DFT results

- Mg solute atom at the Σ3 (112) symmetric tilt grain boundary about [1-10] in fcc Al, Al-site substitution, d = 3.1 Å from the GB plane, GB area per solute 0.78 nm²: r2SCAN meta-GGA (remark: this method missed its lab check) segregation energy from a substitutional site in bulk Al (negative if bound) -0.03 eV